## BaMgH₄ in Cmcm
r2SCAN results
mass that the first step gives off as H2: 0.61 %